DFT results

1. non-crystalline InGaZnO₄, In atom (bonded to 5 O; 3.87 Å from the defect) at interstitial H (charge -1; as H on metal; nearest metals Zn at 1.6 Å, Ga at 1.8 Å, Ga at 2.7 Å, In at 3.1 Å and Ga at 3.3 Å): r2SCAN (remark: such values missed their lab check, which had only other elements; a learned potential made the glass; usually not the lowest form at this charge) quadrupole coupling C_Q of ¹¹⁵In -185 MHz, field-gradient asymmetry η 0.28